1. 2H-MoSe$_{2}$ (space group P63/mmc) with C replacing 2.08% of the Se atoms (6.7×10²⁰ cm⁻³), bulk layered, periodic doping with neutral dopants, undoped r2SCAN+rVV10 lattice constants kept, 3m site: r2SCAN+rVV10 (remark: not checked against measurements) mean nearest-neighbor distance of C 2.022 Å, displacement of C from the lattice site 0.89 Å, mean nearest-neighbor distance of the replaced atom in the undoped host 2.530 Å